Computed values

crystal & space group & system & functional & result \\
\hline
Zr6CuAu2 & Fmmm & face: (0 0 1) & r2SCAN & minimum surface energy among terminations of the (001) plane 1.46 J m⁻²; work function of the most stable (001) termination 4.48 eV \\
RaSnO3 & P6_3/mmc & - & r2SCAN+rVV10 & minimum surface energy among terminations of the (001) plane 1.13 J m⁻² \\
silver indium ditelluride & P-4m2 & face: (0 0 1) & r2SCAN+rVV10 & minimum surface energy among terminations of the (001) plane 0.31 J m⁻² \\
Lu2Ac3Al3O12 & Ia-3d & face: (0 0 1) & r2SCAN & minimum surface energy among terminations of the (001) plane 1.22 J m⁻² \\
cubic boron monoarsenide & F-43m & face: (0 0 1) & r2SCAN+rVV10 & minimum surface energy among terminations of the (001) plane 1.12 J m⁻²; work function of the most stable (001) termination 3.74 eV \\
BaLa6Hf14N21 & P-3 & face: (0 0 1) & r2SCAN & minimum surface energy among terminations of the (001) plane 1.05 J m⁻² \\
La3Cr2N6 & I4/mmm & face: (0 0 1) & r2SCAN & minimum surface energy among terminations of the (001) plane 0.35 J m⁻²; work function of the most stable (001) termination 2.84 eV \\
Hf2Hg & I4/mmm & face: (0 0 1) & r2SCAN & minimum surface energy among terminations of the (001) plane 1.09 J m⁻²; work function of the most stable (001) termination 4.12 eV \\
Ag3Sc2V3O12 & Ia-3d & face: (0 0 1) & r2SCAN & minimum surface energy among terminations of the (001) plane 0.71 J m⁻² \\
Hf5W2C6O2 & R-3m & face: (0 0 1) & r2SCAN & minimum surface energy among terminations of the (001) plane 2.17 J m⁻²; work function of the most stable (001) termination 3.86 eV \\
SrPtSb & P-6m2 & face: (0 0 1) & r2SCAN & minimum surface energy among terminations of the (001) plane 0.93 J m⁻² \\